HO–Si–Si–F surface dimer by PBE => IE 5.17 eV
HO–Si(μ-CH2)Si–NH2 dimer by PBE => IE 3.94 eV